Calculated properties

GeS, two-dimensional (2D) nanosheet by PBE0@PBE -> computed band gap 3.12 eV
Ba$_{4}$HfZrTi$_{2}$O$_{12}$ (I4/mmm), (001) in-plane biaxial strain of -0.5% by GGA-PBEsol -> volume 13.5 Å³/atom
Cr$_{2}$SbP$_{2}$ (P6$_{3}$/mmc) by LDA -> density of states within about 0.2 eV of the Fermi level 1.020 states/eV per atom
RbAgI2 (P-3m1) by SevenNet-l3i5 (machine-learned potential) -> formation energy -0.90 eV/atom
RhCo (P-6m2), +0.5% biaxial strain in the (11-20) plane by GGA-PBEsol -> net magnetic moment 1.20 μB/atom
PbFe$_{2}$ZrO$_{6}$ (R3), +2% [0001] uniaxial strain by SevenNet-0 (machine-learned potential) -> energy relative to the unstrained cell 2.024 meV/atom, uniaxial stress, positive in tension 2.605 GPa
AlBNAs (P$\bar{6}$m2) by PBE+D3 -> volume 15.7 Å³/atom
ZnSnO$_{3}$ (Pnma) by GGA-PBEsol -> energy relative to the R32 structure 15.14 meV/atom